Simulation summary

4H-carborundum, vanadium at the silicon position paired with phosphorus at the carbon position, 4H polytype, charge +1, spin 1/2, on the quasi-cubic site of C and the quasi-cubic site of Si, about Cs symmetry, nucleus: Si with 3 C at 1.86 to 1.87 Å and 1 P at 2.17 Å, 3.76 Å from the atom with the most spin, mean of 2 alike
functional: DFT-HSE06
remark: the isotropic part lacks core polarization
principal ²⁹Si hyperfine value (smallest in size): -6.39 MHz
principal ²⁹Si hyperfine value (middle in size): -6.62 MHz
principal ²⁹Si hyperfine value (largest in size): -9.67 MHz

the aqueous cleavage of the Si-O bond of Si(CH3)(OH)2-OSiH3 (a cluster model of a low-k organosilicate) by acid hydrolysis with H3O⁺, 4 further explicit waters, etchant at 1 mol/L, associative path
functional: ωB97M-V/C-PCM//B3LYP-D4
remark: this method missed its lab check; probably too high, as the hydronium must stay beside the bond
Gibbs energy of the reactant complex relative to the separated reactants (25 °C): 22.6 kJ/mol
Gibbs energy of the intermediate relative to the separated reactants (adduct, 25 °C): 78.9 kJ/mol
Gibbs energy of the second transition state relative to the separated reactants (Si-O breaks and H transfer, 25 °C): 83.1 kJ/mol
Gibbs energy of the product complex relative to the separated reactants (25 °C): 46.7 kJ/mol

Si–O bond cleavage in Si(OH)3-OSi(OH)3 (a cluster model of SiO2) by H3PO4 together with H3O⁺ in aqueous solution, associative reaction path, 1 M etchant as a preformed complex, 3 added explicit waters
functional: PBE0-D3(BJ)/SMD//B3LYP-D4
remark: this method missed its lab check
Gibbs energy barrier at 25 °C (largest rise from the reactants or any minimum reached first): 64.1 kJ/mol
log10 of the Eyring rate per bond in s⁻¹ (25 °C, 1 mol/L of preassociated etchant): 1.6

(101) surface of α-cristobalite SiO2 with a single-silanol density of 4.9 nm⁻², C atom (in C4H11O2Si; bonded to 2 H, O and C; one of 2 alike) of the adsorbed product of the step O-Si(OEt)3* → O-SiH(OEt)2* + MeCH=O (earlier: Si(OEt)4 binds at O-H and loses OEt as EtOH), adsorbate coverage of 0.61 per nm²
functional: PBEsol ΔSCF on r²SCAN+rVV10 geometries
remark: its lab check passed, but had no case like this; the product may have lower forms
core-level C 1s binding energy (from the vacuum level of the adsorbate-free surface, calibrated to one measured line): 292.31 eV